Calculated properties

Formula  Symmetry  System  Method  Remark  E$_{vac}$ − E$_{CBM}$ [eV]
monoclinic W$_{2}$Mo$_{3}$S$_{5}$Se$_{5}$  Cm, #8  freestanding sheet, 1 layer  rVV10  doubtful  4.19